telluronevskite (Bi3TeSe2) by r2SCAN+rVV10 => formation energy -0.29 eV per atom
Cu2CdGeTe2.5Se1.5 [I-42m, no. 121], random solid solution by r2SCAN+rVV10 => formation energy -0.26 eV per atom
ZnSc2S4 thiospinel by r²SCAN => formation energy -1.85 eV per atom
WxMo1−xB (x = 0.5) [I4_1/amd, no. 141], random solid solution by r²SCAN => formation energy -0.46 eV per atom
tetragonal Lu2Ge2O7 by r²SCAN => formation energy -2.82 eV per atom
ZnxMg1−xO (x = 0.633) [P6_3mc, no. 186], random solid solution by r²SCAN => formation energy -2.09 eV per atom
dolomite (CaMg(CO3)2) by r²SCAN => formation energy -2.33 eV per atom [experimental value: formation enthalpy -2324.5 kJ/mol (dolomite, 298 K)]
IrxRh1−xSi (x = 0.75) [Pnma, no. 62], random solid solution by r²SCAN => formation energy -0.77 eV per atom